{"compound": "displacement of one H2O from [Ce(HO2)(H2O)6]²⁺(aq) by HO2⁻(aq) to form [Ce(HO2)2(H2O)5]⁺(aq)", "system": "ligand, in any protonation state: peroxide", "method": "LC-ωPBE-D3(BJ)/SMD//B3LYP-D4 with no outer waters", "remark": "the same calculation in ωB97M-V/SMD missed its lab check; the method's mean absolute error on like measurements is 8.8 log units", "log10 of the binding constant at 25 °C": 9.8}
{"compound": "interstitial F atom at the Σ9 (221)[1-10] symmetric tilt boundary of CsCl-structured RuAl", "system": "1 solute atom per 0.80 nm²", "method": "RPBE", "remark": "not checked against measurements", "segregation energy from an interstitial site in bulk RuAl (negative if bound) (most stable site) [eV]": -2.52}
{"compound": "the reaction N(CH3)2* + N2H4* → HN(CH3)2* + NH2NH* on W(110)", "method": "rev-vdW-DF2", "N-H distance in the transition state (breaking bond) [Å]": 1.22, "N-H distance in the transition state (forming bond) [Å]": 1.38, "magnitude of the transition state's imaginary frequency (rigid slab) [cm-1]": 828, "net Bader charge on the adsorbate in the transition state [e]": -0.52, "zero-point correction to the forward barrier [eV]": -0.10}
{"compound": "clean Ru(0001) surface", "system": "tetrakis(dimethylamido)hafnium adsorbed, 1.01 nm² surface unit cell", "method": "r²SCAN+rVV10", "remark": "crowded by its periodic images", "change in the cell's dipole moment on adsorption (positive if its positive end points outward) [e Å]": 1.05, "change in work function on adsorption [eV]": -1.93, "zero-point correction to the adsorption energy [eV]": 0.03, "harmonic entropy of adsorption (250 °C, 1 bar) [J/(mol K)]": -302}